Simulation summary

Crystal, Space group, Theory, Remark, Result
ScAl5N6, P31m, DFT-PBEsol, -, Hill-averaged shear modulus GH 96.26 GPa; Young's modulus E in the Hill approximation 247.1 GPa; elastic modulus C11 333.5 GPa; elastic modulus C12 145.9 GPa; elastic modulus C13 122.1 GPa
BaBiSbO6, P312, DFT-PBEsol, -, Hill-averaged shear modulus GH 35.24 GPa; Young's modulus E in the Hill approximation 92.69 GPa; max. Γ phonon freq. (computed cell) 621.7 cm-1; ΔE_mix vs. P-31m BaSb2O6 and P-31m BaBi2O6 3.066 meV per atom; Voigt-Reuss-Hill Poisson ratio ν_VRH 0.315; vL (polycrystal) 4.556 km/s
MgY2HfO6, R3, SevenNet-0 (machine-learned potential), -, Hill-averaged shear modulus GH 60.44 GPa; Young's modulus E in the Hill approximation 156.1 GPa; elastic modulus C11 245.8 GPa; elastic modulus C12 120.4 GPa; elastic modulus C13 72.54 GPa; elastic modulus C33 151.3 GPa
MgZn2S2Se, I-4m2, PET-MAD-S 1.6 (machine-learned potential), -, Hill-averaged shear modulus GH 27.98 GPa; Young's modulus E in the Hill approximation 73.39 GPa; elastic modulus C11 111.3 GPa; elastic modulus C12 29.73 GPa; elastic modulus C13 53.43 GPa; elastic modulus C33 88.22 GPa
Sc2LaAl9, R-3m, PET-OMat-S (machine-learned potential), -, Hill-averaged shear modulus GH 42.79 GPa; Young's modulus E in the Hill approximation 109.2 GPa; elastic modulus C11 137.1 GPa; elastic modulus C12 51.43 GPa; elastic modulus C13 50.49 GPa; elastic modulus C33 152.4 GPa
RuCuBi2O6, R3, DFT-r2SCAN, not the ground state; doubtful: this method may have relaxed the cell to another structure than the given one, Hill-averaged shear modulus GH 18.73 GPa; Young's modulus E in the Hill approximation 52.96 GPa; elastic modulus C11 178.7 GPa; elastic modulus C12 136.9 GPa; elastic modulus C13 59.62 GPa; elastic modulus C33 113.8 GPa
BaSrCaS3, C2/m, MACE-MPA-0+D3(BJ) (machine-learned potential), -, Hill-averaged shear modulus GH 31.48 GPa; Young's modulus E in the Hill approximation 78.09 GPa; max. Γ phonon freq. (computed cell) 284.7 cm-1; ΔE_mix vs. P-3m1 Ba2CaS3 and P-3m1 Sr2CaS3 17.53 meV per atom; Voigt-Reuss-Hill Poisson ratio ν_VRH 0.240; vL (polycrystal) 5.013 km/s
RbIF6, R-3, SevenNet-0 (machine-learned potential), -, Hill-averaged shear modulus GH 5.14 GPa; Young's modulus E in the Hill approximation 12.35 GPa; elastic modulus C11 12.57 GPa; elastic modulus C12 1.34 GPa; elastic modulus C13 2.62 GPa; elastic modulus C33 28.38 GPa